First-principles data

Within rev-vdW-DF2//r2SCAN+rVV10, the reaction N-H* + SiH2Cl2 → N-SiH2Cl* + HCl (first ligand exchange) on mixed NH₂- and H-terminated Si(100)-(2×1), one of each on every dimer, NH₂ all on one side of the dimer row (surface cell area 1.18 nm²) (remark: r2SCAN+rVV10 missed its lab check on barriers; a barrierless path may exist; a lower path may exist; the saddle covers only part of the step) is found to have an activation barrier (from the adsorbed state) of 0.19 eV. Within r2SCAN, interstitially dissolved O at the Σ5 (310)[001] symmetric tilt GB of fcc Cu (0 K tensile test normal to the GB at fixed cross section, one O solute per 0.20 nm² of GB, bicrystal model with 40 sites, 3.6 Å smallest width and 12 Å GB spacing, elongation relative to the clean bicrystal, tension positive) (remark: not fully relaxed; a rearranged structure's, as it has already given way in part) is found to have a normal stress (at 22.5% strain) of 6.6 GPa and a normal stress (at 24% strain) of 7.1 GPa. An In atom (with a share of the trapped electrons; neighbours O at 2.16, 2.16, 2.26 and 2.54 Å; nearest metal Ga at 2.67 Å; 1.78 Å from the defect) at an O vacancy holding one H (charge -1; as H on metal; the missing O was bonded to 1 In and 2 Ga; nearest metals In at 1.8 Å, Ga at 1.8 Å, Ga at 2.4 Å, Zn at 2.8 Å and In at 2.9 Å) in amorphous phase of In-Ga-Zn-O with 2:3:1 cation stoichiometry was studied in HSE06 on r2SCAN geometries (remark: such values missed their lab check, which had only other elements; a learned potential made the glass; metals trap two of the electrons, and in HSE06 such forms are almost never as stable as charge +1), where its quadrupole coupling C_Q of ¹¹⁵In equals -417 MHz and its field-gradient asymmetry η equals 0.35. Ir on Ge's site in rutile GeO2 (P42/mnm) (charge +1, spin 1, about D2h symmetry, nucleus: Ir with 6 O at 1.92 to 1.93 Å, part of the defect and with the most spin) was studied in HSE06 (remark: transition-metal guests' couplings missed their lab check; the orbital term is left out, and may be large; the isotropic part lacks core polarization; in a test radical the isotropic part was over 25% off the all-electron value), where its axial ¹⁹³Ir hyperfine coupling b (A∥ = a + 2b) equals 10.5 MHz. Within HSE06 ΔSCF on r2SCAN+rVV10 geometries, an N atom (in C12H29N3Ta; bonded to C and Ta) of the adsorbed product of the step O-H* + Ta(NtBu)(NEt2)3 → O-Ta(NtBu)(NEt2)2* + HNEt2 on hydroxylated monoclinic HfO₂(001) surface (7.6 bridging OH/nm²) (adsorption density 0.95 nm⁻²) (remark: its lab check passed, but had no case like this; the product may have lower forms) is found to have a core-level N 1s binding energy (from the vacuum level of the adsorbate-free surface, calibrated to one measured line) of 401.48 eV. Within PBEsol on rescaled r2SCAN geometries, a free-standing 0.58 nm diameter [111] nanowire of ScAl (Pm-3m) (8 atoms per repeat, as Al4Sc4) (remark: not checked against measurements; partly reconstructed from the ideal cut) is found to have an excess energy over the bulk crystal (0 K) of 1.292 eV/atom and an excess energy per nominal surface area (0 K) of 1.58 J/m². a single W adatom on Ta(110) with Ge in a quarter of its top layer was studied in PBEsol (remark: not checked against measurements; the adatom is metastable, as it's lower once it enters or rearranges the surface; it may sink or react before it hops; probably depends on the cell's size; the clean slab's structure differs between functionals; the added element's arrangement is assumed), where its hopping diffusion barrier in the easiest direction equals 1.663 eV. Within r2SCAN on HSE06 geometries, a complex of an interstitial fluorine atom and boron on the gallium site in hexagonal gallium(III) nitride (charge 0, spin 1/2, about Cs symmetry, nucleus: Ga with 4 N at 1.94 to 1.96 Å, 2.97 Å from the atom with the most spin, mean of 2 alike) is found to have a quadrupole coupling eQVzz/h of ⁶⁹Ga of 6.46 MHz and a net spin on the atom (in its Voronoi cell) of 0.001 electrons. Within r2SCAN+rVV10, the reaction NH3(g) + Cl* → NH2* + HCl(g) (exchange with a surface group; the molecule's H atom bonds to the surface group's Cl atom, and the rest of the molecule stays on the surface) at a surface Al atom on (112̄0)-oriented AlN surface, otherwise free of adsorbates (hydrogen attached to an adjacent nitrogen atom, in-plane cell area 1.07 nm²) (remark: its k-points omit Γ, so the gap may be too wide) is found to have a theoretical gap of the thin slab with its surface states (before the step) of 3.58 eV and a theoretical gap of the thin slab with its surface states (after the step, with any gaseous product gone) of 3.43 eV. Within r2SCAN, an O atom (bonded to 3 Ga at 1.83 to 1.94 Å) in amorphous In-Ga oxide (In:Ga = 1:5) (defect-free, quenched sample 6) (remark: such values missed their lab check; a learned potential made the glass) is found to have a quadrupole coupling C_Q of ¹⁷O of 5.64 MHz and a field-gradient asymmetry η of 0.17. Within HISS, oxygen-vacancy–nitrogen complex near the interface of an amorphous La₂O₃ film on amorphous SiO₂ (distance from interface 1 into the amorphous La₂O₃: 0.5 Å) (remark: one site in one model; not checked against measurements) is found to have a binding energy (positive if bound) relative to a free N atom (charge +1 before and after) of 5.02 eV, a binding energy (positive if bound) relative to a free N atom (charge 0 before and after) of 4.96 eV, a binding energy (positive if bound) relative to a free N atom (Fermi level at mid-gap of amorphous La2O3) of 5.38 eV and a binding energy (positive if bound) relative to a free N atom (Fermi level at the CBM of amorphous La2O3) of 8.06 eV. An O atom (in C2H3O2; bonded to C, and to Zn of the surface; one of 2 alike) of the adsorbed product of the step OH* + AcOH → OAc* + H2O on hydroxyl-covered wurtzite-type ZnO(0001) bearing 5.6 bridge-bonded OH groups per square nanometer (adsorption density 0.92 nm⁻²) was studied in r2SCAN ΔSCF on r2SCAN+rVV10 geometries (remark: not checked against measurements; the slab has an unscreened polarization field; the product may have lower forms), where its core-level O 1s binding-energy shift (relative to O bonded to C in gaseous AcOH) equals -3.11 eV, its initial-state part of the O 1s shift (relative to O bonded to C in gaseous AcOH) equals -1.21 eV and its final-state (screening) part of the O 1s shift (relative to O bonded to C in gaseous AcOH) equals -1.90 eV. Within r2SCAN molecular dynamics, one impact of a neutral 50 eV Ar atom on bare α-quartz SiO₂(0001), siloxane-reconstructed (normally incident, aimed 1.66 Å from a top-layer O atom and 1.59 Å from one 0.2 Å deep, substrate temperature 0 K, depths relative to the highest substrate atom, negative above it) (remark: the total energy wasn't well conserved; one trajectory, not a mean) is found to have a gain in potential energy (at 549.8 fs) of 7.60 eV. Within r2SCAN, an O atom (bonded to 2 Ga and 1 Zn; 2.53 Å from the defect) at an O vacancy holding two H (charge 0; as two H on metals; the missing O was bonded to 2 Ga and 1 Zn; nearest metals Ga at 1.7 Å, Ga at 1.9 Å, Zn at 2.0 Å, Ga at 3.0 Å and Ga at 3.2 Å) in a-GaZnO (Ga:Zn = 5:1) (remark: not checked against measurements; a learned potential made the glass; with the core hole its sign may differ) is found to have an initial-state O 1s binding-energy shift (relative to its element's mean in the defect-free film) of 0.16 eV and an initial-state O 1s binding-energy shift (relative to the same atom without the defect) of 0.16 eV. Within r2SCAN-D4//ωB97X-D3(BJ), the gas-phase ion-pair formation e⁻ + MoCl5(hmds) → MoCl5⁻ + hmds⁺ (rearranged) + e⁻ (hmds: bis(trimethylsilyl)amido) (remark: not checked against measurements) is found to have a thermochemical threshold energy at 0 K of 3.30 eV. Within DD-r2SCAN, osmium on the indium site in bixbyite indium(III) oxide (In site surrounded by 6 O atoms averaging 2.18 Å away, m_tot(q = +3) = 2 μB, m_tot(q = +2) = 3 μB, q = +3 not in its ground-state configuration) (remark: such values missed their lab check) is found to have a vertical emission energy if radiative (electron capture at charge +3) of 2.02 eV. Within PBEsol (partly with r2SCAN force constants) + T-matrix and Boltzmann transport, bismuth on the silicon site in beta-silicon nitride (P6₃/m) (q = -1, Bi relaxed off-site to a vacancy–interstitial-like geometry, no electron–phonon scattering, defect density 1e20 cm⁻³, isotropic average) (remark: the same calculation in r2SCAN missed its lab check on dopants that give free carriers; the defect's scattering is probably a little low; this method makes the pure crystal's conductivity far too high; a defect's relative effect may be much too large) is found to have a reduction of the lattice thermal conductivity at 300 K of 73 %. Within PBEsol on HSE06 geometries, tungsten on the gallium site in zinc-blende gallium(III) phosphide (charge +1, spin 1, about Td symmetry, nucleus: P with 4 Ga at 2.35 to 2.37 Å, 5.94 Å from the atom with the most spin, mean of 12 alike) is found to have a net spin on the atom (in its Voronoi cell) of 0.006 electrons. Within r2SCAN, an O atom (bonded to 2 Ga and 1 Zn; 3.17 Å from the defect) at an O vacancy (charge +2; the missing O was bonded to 1 Ga and 3 Zn; nearest metals Zn at 2.0 Å, Zn at 2.1 Å, Zn at 2.1 Å, Ga at 2.5 Å and Zn at 3.2 Å) in amorphous phase of In-Ga-Zn-O with 1:3:6 cation stoichiometry (remark: such values missed their lab check; a learned potential made the glass) is found to have a quadrupole coupling C_Q of ¹⁷O of 5.18 MHz and a field-gradient asymmetry η of 0.43. the exchange reaction RuCl₄(g) + SiH(CH₃)₃(g) → RuHCl₃(g) + SiCl(CH₃)₃(g) was studied in r2SCAN-D4//ωB97X-D3(BJ) (remark: not checked against measurements; a ground state's spin is unsure), where its activation enthalpy at 298 K (from separated reactants, singlet path) equals 28.6 kJ/mol. Niobium atoms randomly occupying aluminum lattice sites in nickel monoaluminide (Pm3̄m) (24% Al-site defects, equivalent to 11.8 in every 100 lattice sites, spins initialized ferromagnetically) was studied in PBEsol, where its density of states at the Fermi level equals 0.60 states/(eV atom). the gas-phase silylation reaction W(CH₃)₆ + SiH₄ → W(SiH₃)(CH₃)₅ + CH₄ was studied in ωB97X-D3(BJ), where its W-C distance (reacting bond in the first reactant) equals 2.13 Å, its W-C Mayer bond order (reacting bond in the first reactant) equals 1.09, its Hirshfeld charge on the W in the first reactant equals 0.64 e, its H-Si distance (reacting bond in the second reactant) equals 1.48 Å and its H-Si Mayer bond order (reacting bond in the second reactant) equals 0.96. Within PBE0-D3(BJ)/SMD//B3LYP-D4, the Si-Si bond oxidation of SiH(OSiH₃)(SiH₃)-SiH₃ (cluster model of silicon's native oxide) by H₂O₂ with HF in aqueous solution (extra explicit H2O: 3, etchant: 1 M and preassociated, oxidation: multistep) (remark: this method missed its lab check) is found to have a Gibbs energy barrier at 25 °C (largest rise from the reactants or any minimum reached first) of 93.8 kJ/mol and a log10 of the Eyring rate per bond in s⁻¹ (25 °C, 1 mol/L of preassociated etchant) of -3.6. Within PBE0-D3(BJ) on r2SCAN+rVV10 geometries, the reaction Si-CH3 + HBr → Si-Br + CH4 of one molecule with one Si-CH3 bond in porous OSG (SiCOH) network of composition Si₂₇C₁₈O₄₅H₅₄ with three Si atoms for every two methyl groups (for one representative 1.84 Å Si–C bond, attacked Si coordinated by 3 O and 1 C, leaving C by 3 H and 1 Si, at 110°, 111° and 111° to the breaking bond) (remark: barely checked against measurements; the glass is a bond-switching model; probably about 0.2 eV too low, to judge by coupled cluster on molecules) is found to have a transition-state energy (relative to the free gas and the empty glass) of 1.51 eV and an activation barrier (from the molecule's lowest state beside the bond) of 1.91 eV.